Crystal & Space group & Theory & Formation energy from the elements [eV/atom] & experimental value \\
\hline
nickel iron gallium oxide (NiFeGaO4) & Imma & r²SCAN & -1.7 & - \\
L12 ScIr3 & - & r²SCAN & -0.7 & - \\
TcAl4 & Cm & r²SCAN & -0.4 & - \\
intermetallic PuPt & Cmcm & r²SCAN & -1.1 & - \\
titanium silicide (Ti5Si3) & I4/mcm & GGA-PBEsol & -0.8 & Ti5Si3 (P63/mcm): formation enthalpy = -138 kcal/mol (298 K) \\
Ag16 Bi1 Cu8 P7 S32 & I-4 & r²SCANh & -0.3 & - \\
strontium hafnium vanadium oxide (Sr24Hf5VO36) & P-1 & r²SCAN0 & -3.2 & - \\
Ba2Cu2Cd2S5 & C2/m & r²SCAN & -1.3 & - \\
praseodymium indium germanide (Pr2InGe2) & P4/mbm & r²SCAN & -0.8 & - \\
Ga7AlP8 & F-43m & r²SCAN & -0.6 & - \\
copper titanium oxide (CuTiO3) & P21/c & r²SCAN & -2.2 & - \\
intermetallic W31In & Fm-3m & r²SCAN & 0.1 & - \\
Ti7Sn4 & C2/m & r²SCAN+rVV10 & -0.4 & - \\
manganese indium nitride (Mn7InN2) & P4/mmm & r²SCAN & -0.3 & - \\
CdGaSbTe & Pmn21 & r²SCAN+rVV10 & -0.3 & - \\
C1 Mg1 N2 & R-3m & r²SCAN+rVV10 & -0.8 & formation enthalpy = -61 kcal/mol (298 K) \\
intermetallic TbPt2In & P63/mmc & r²SCAN & -1.1 & - \\
lithium nickel niobium oxide (LiNiNbO4) & P4122 & r²SCAN+U & -2.4 & - \\
Pd6SnBi2 & I4mm & r²SCAN & -0.4 & - \\
Ge1 K2 S4 Zn1 & I-4 & r²SCAN & -1.1 & - \\
YTiSbO6 & P312 & r²SCAN & -2.8 & - \\
barium molybdenum oxide (Ba3Mo2O9) & R-3m & HSE06 & -2.5 & - \\
C1 Ge11 N16 & Pm & r²SCANh & 0.0 & - \\
strontium magnesium phosphide (Sr2MgP2) & Cmc21 & HSE06 & -1.2 & - \\